DFT results

crystal  system  theory  remark  result
CH3C(O)NCH2* on Ni(111)  -  optB88-vdW//rev-vdW-DF2  the same calculation in rev-vdW-DF2 missed its lab check  adsorption energy (negative if bound) -2.19 eV; formation energy (against CH4(g), NH3(g), H2O(g) and H2(g)) 2.64 eV
atomic Cl adsorbed on bare Si(111), with adatoms and rest atoms (2×2)  coverage of 0.65 nm⁻²  RPBE-D3//r2SCAN+rVV10  the same calculation in r2SCAN+rVV10 missed its lab check; the gap nearly closes, so it's sensitive to the cell and method  adsorption energy (negative if bound) -3.74 eV; adsorption energy (against half a free Cl2 molecule) -2.44 eV